Simulation summary

At the r²SCAN+rVV10 level, rhombohedral ordered Sb2Se2.5S0.5 [#166] shows a V/N of 26.7 Å^3/atom.
At the HSE level, monoclinic CuNi2O4 [#15] shows a HSE06-calculated average altermagnetic (AM) splitting of opposite-spin bands of 0.115 eV.